Calculated properties

Formula	Symmetry	Method	Remark	Heat of formation [eV atom⁻¹]
InAlSe₃	R32	PBE	-	-0.60
In2Hf2O7	C2/m	LAK	doubtful: it includes the strain energy of another functional's geometry	-2.93